Simulation summary

When a B-for-C substitution in CNb2Sn MAX phase (P63/mmc) (1 in every 8 substituted) is calculated with GGA-PBEsol, the lattice constant a is 3.233 Å, the lattice constant c is 13.77 Å, the mean distance from the doped site to its 6 nearest neighbours is 2.227 Å and the change in volume per atom is 0.295 %.
We ran r²SCAN on a (100) slab of copper diselenide (Pnnm) (12.7 Å slab) and found that its computed band gap is 0.00 eV. In experiments on bulk CuSe2 (phase not stated), the band gap is 0 eV (a metal, no gap).
We ran revPBE+D3 on a (11-20) slab of AuNaSe (P63/mmc) (8.8 Å slab) and found that its computed smallest direct gap is 2.320 eV.
We ran PET-OMat-S+D3(BJ) (machine-learned potential) on a (101) slab of lithium magnesium nitride (P42/mmc) (11.5 Å slab) and found that its surface energy is 1.16 J/m2.
When V substituting for Ti (site 1 of 2) in HfZrTi2O8 (Cmm2) (25% V) is calculated with SCAN, the net spin moment of the cell is 1 μB and the largest spin moment on one atom is 0.971 μB.
We ran PBE+D3(BJ) on ordered Ta0.75Nb0.25NBr (P3m1) and found that its volume is 17.1 Å³/atom.
We ran r2SCAN+rVV10 on W substituting for Ta in TaHf5CN5 (P3m1) (1 in 4) (remark: doubtful: the cells may differ in a second way, such as a distortion that only some of them made, so their differences needn't come from the stated change) and found that its density of states within about 0.4 eV of the Fermi level is 0.229 states/eV per atom.
We ran GGA-PBE on ordered Sc0.5In0.5N (R-3m) and found that its bulk modulus is 181 GPa.
We ran PBE+D3(BJ) on a two-dimensional (2D) nanosheet of ordered Hf0.75Zr0.25S2 (C2/m) (1L) and found that its cleavage energy is 0.40 J/m2.
We ran GGA-PBEsol on a Fe-for-Co substitution in ordered Ta0.5Nb0.5Co2 (F-43m) (1 in every 16 substituted) and found that its density of states within about 0.4 eV of the Fermi level is 1.437 states/eV per atom and its spin polarisation near the Fermi level is -7.07 %.
When Sb substituting for Ti in TiSnS2Se2 (P3m1) (1 in 4) is calculated with r2SCAN+rVV10, the substitution energy is 3.49 eV.
When a (11-20) slab of BeCdHgTe3 (P3m1) (8.9 Å slab) is calculated with GGA-PBE, the electron affinity is 3.98 eV.